compound; symmetry; theory; E_f [eV per atom]; experiment
RuNiF₆; R-3; r2SCAN+U; -2.12; -
AuBa₂As; Cmcm; r2SCAN; -0.99; -
FeBa₄O₅; P-4m2; r2SCAN+U; -2.60; -
SrCs₂Br₂Cl₂; I4/mmm; r2SCAN; -2.38; -
TlAlF4·H2O; P-1; r2SCAN; -2.49; -
BiNbSe2Br5; F222; r2SCAN+D4; -0.84; -
Ir₃RhS₆; Pc; r2SCAN; -0.54; -
SnHgBa; P-6m2; r2SCAN; -0.67; -
Ba5Fe11BO23; P3; r2SCAN; -2.15; -
V₂Ta₃Si₃C; P6₃/mcm; PBE; -0.65; -
NiPrGe₂; Cmcm; PBE; -0.74; -
CoAcO₃; Imma; HSE06; -2.44; -
K2FeGaO4; Pc; r2SCAN+U; -1.93; -
hexagonal GeSb₄Te₇; -; rev-vdW-DF2; -0.12; formation enthalpy -135.32 kJ/mol (layered tetradymite-like, 298 K, silver-saturated, extrapolated from 455-505 K, EMF of galvanic cells)
BiCaO₂I; Cmcm; PBE; -1.81; -
MnCl₂; Pnnm; r2SCAN+U; -1.62; MnCl2 (R-3m): formation enthalpy -112 kcal/mol (298 K)